Computed values

A Zn atom (bonded to 4 O; 2.71 Å from the defect) at an O vacancy holding one H (charge -1; as H on metal; the missing O was bonded to 3 In; nearest metals In at 1.6 Å, In at 1.9 Å, In at 2.1 Å, Zn at 3.0 Å and Zn at 3.3 Å) in amorphous InGaZnO4 of low density (4.75 g/cm³) was studied in r²SCAN (remark: such values missed their lab check; a learned potential made the glass; it may ionize in a larger cell; metals trap two of the electrons, and in HSE06 such forms are almost never as stable as charge +1), where its ⁶⁷Zn quadrupolar coupling constant C_Q equals 38.1 MHz and its electric-field-gradient (EFG) asymmetry η equals 0.35.